compound	space group	case	theory	remark	result
YSc3O6	R3	neutral Sc vacancy (VSc) (site 3 of 3), 40-atom cell, from the pure elements	DFT (PBEsol)	doubtful: it includes the strain energy of another functional's geometry	formation energy 13.22 eV
Fe8SeSTe6	Amm2	-	DFT (PBE)	-	net magnetic moment 0.93 μB per atom
Li4OI2	I4/mmm	two-dimensional crystal, 1 layer	PBE+D3(BJ)	-	cleavage energy 0.40 J/m²
Ga2AlP3	-	(010)-oriented film, about 12 Å thick ({110} on the underlying cubic axes), with N for the outermost P	r2SCAN meta-GGA	-	electron affinity 4.92 eV
Hf	Cmcm	Zr substituting for Hf, under +0.75% of biaxial strain in the (10-10) plane, 12.5% Zr	vdW-DF-cx	-	density of states within about 0.4 eV of the Fermi level 0.901 states/eV per atom
ordered ZnSe0.2Te0.8(11-20)	R3m	8.5 Å film	HSE06 hybrid DFT	-	calculated smallest direct gap 2.675 eV
Al2Se2ClBr	Pmm2	neutral Li at an interstitial site (Li_{i}), under -1.2% of biaxial strain in the (001) plane (on the ordered crystal's own axes), 24-atom cell, from the pure elements	DFT (PBE)	doubtful: it includes the strain energy of another functional's geometry	formation energy -0.29 eV
Co2Ni3CuAl6	Pmm2	-	DFT (PBE)	-	density of states within about 0.4 eV of the Fermi level 0.431 states/eV per atom